DFT results

N$_2$H$_4$* → NH$_2$NH* + H* on Cp-precovered Mo(110) (1.7 Cp/nm²) (1.75 nm² cell) was studied in r²SCAN+rVV10//rev-vdW-DF2 (remark: the same calculation in rev-vdW-DF2 missed its lab check on clean surfaces' barriers; the clean surface's cell may differ in width), where its ΔE$_a$,app (covered − clean), with gas-phase reference states equals 0.20 eV.
Within RPBE//rev-vdW-DF2, dissociation of adsorbed C$_2$H$_2$ into 2 adsorbed CH on Rh(111) at an I precoverage of 4.0 nm⁻² (1.01 nm² cell) (remark: only an estimate, as no saddle converged; the clean surface's value is doubtful) is found to have a ΔE$_a$,app (covered − clean), with gas-phase reference states of 0.56 eV.